compound, symmetry, case, functional, remark, lattice contribution to the thermal conductivity along a within one grain of size 100 nm [W m⁻¹ K⁻¹], lattice thermal conductivity along the b axis within a single 100 nm grain [W m⁻¹ K⁻¹], κL ∥ c (within one 100 nm grain) [W m⁻¹ K⁻¹]
monoclinic Sr6GaRu2O12, "C2/m, monoclinic", temperature: 600 K, r2SCAN, "metallic, and in good metals electrons carry most of the heat; the lattice part leaves out scattering by electrons, so may be too high", 1.7, 1.8, 1.6